DFT results

## InGaZnO4 in the amorphous phase, O atom (bonded to 2 Ga and 1 Zn at 1.82 to 2.20 Å), melt-quench model no. 6, without defects
r²SCAN results
remark: such values missed their lab check; a learned potential made the glass
quadrupole coupling C_Q of ¹⁷O: 5.63 MHz
field-gradient asymmetry η: 0.88